Calculated properties

NiCp(NO) adsorbed on Ni-terminated δ-Ni2Si(100) (axes b < a < c) precovered with 5.7 CH3 per nm², slab cell with a surface area of 1.05 nm²
functional: RPBE//rev-vdW-DF2
remark: the same calculation in rev-vdW-DF2 missed its lab check on clean surfaces; the layer rearranges into a higher form than its reference, and a lower one may exist
adsorbate binding energy (negative = attractive): 0.43 eV

Rh(acac)3 adsorbed on Rh(211) precovered with 5.6 NH per nm², 1.78 nm² cell, acac: acetylacetonate
functional: optB88-vdW//rev-vdW-DF2
remark: the same calculation in rev-vdW-DF2 missed its lab check on clean surfaces
adsorbate binding energy (negative = attractive): -1.69 eV